## tetragonal GdCoOsSi2 (gadolinium cobalt osmium silicide) (I-4m2)
r²SCAN results
ρλ product along the least favorable axis: 21.9 ×10⁻¹⁶ Ω m²